Calculated properties

r²SCAN gives a (0001) slab of Mg4Zn3 (P63/m) (11.5 Å film) an E_surf of 0.71 J/m². MACE-MPA-0 (machine-learned potential) predicts that a (010) slab of Ta5Pt (Cmmm) (13.5 Å film) has an E_surf of 2.75 J/m². BLYP predicts that a (110) slab of Ir5Rh (Amm2) (5.8 Å film) (remark: doubtful: it includes the strain energy of another functional's geometry) has an E_surf of 2.01 J/m². PBEsol gives a (110) slab of Sc5Pt4Ga (P4/mmm) (4.6 Å film) an E_surf of 1.36 J/m². HSE06 gives a (100) slab of ZrMnPt2 (I-4m2) (7.8 Å film) (remark: doubtful: it includes the strain energy of another functional's geometry) an E_surf of 2.16 J/m². PET-MAD-S 1.6 (machine-learned potential) gives a (001) slab of Ba4Ga (I4/m) (12.5 Å film) an E_surf of 0.47 J/m². r²SCAN predicts that a (001) slab of Pd5Se2 (C2/c) (8.2 Å film) has an E_surf of 0.89 J/m². MS0 predicts that a (110) slab of BaAu2Al3 (C2/m) (8.4 Å film) (remark: doubtful: it includes the strain energy of another functional's geometry) has an E_surf of 0.97 J/m². r²SCAN predicts that a (001) slab of MnPd4 (I4/m) (5.9 Å film) (remark: not the ground state) has an E_surf of 1.69 J/m². PBEsol gives a (11-20) slab of PtNi2Si3 (R3m) (3.7 Å film) (remark: doubtful: the cells may differ in a second way, such as a distortion that only some of them made, so their differences needn't come from the stated change) an E_surf of 1.56 J/m². r²SCAN predicts that a (100) slab of NbSiC2 (Pmn21) (4.8 Å film) has an E_surf of 1.94 J/m². SCAN+rVV10 predicts that a (110) slab of Pb5S4Se (I4/m) (13.3 Å film) (remark: doubtful: it includes the strain energy of another functional's geometry) has an E_surf of 0.43 J/m². HISS predicts that a (001) slab of Bi5Se8 (F-43m) (17.9 Å film) (remark: doubtful: it includes the strain energy of another functional's geometry) has an E_surf of 0.12 J/m². mBEEF predicts that a (001) slab of HfCoAl2 (Cmcm) (6.6 Å film) (remark: doubtful: it includes the strain energy of another functional's geometry) has an E_surf of 2.25 J/m². PBEsol predicts that the (100) surface of CuIrS2 (C2/m) (11.7 Å film) has an E_surf of 0.92 J/m². r²SCAN predicts that a (001) slab of V2MoO6 (P42/mnm) (8.2 Å film) (remark: doubtful: it includes the strain energy of another functional's geometry) has an E_surf of 1.26 J/m².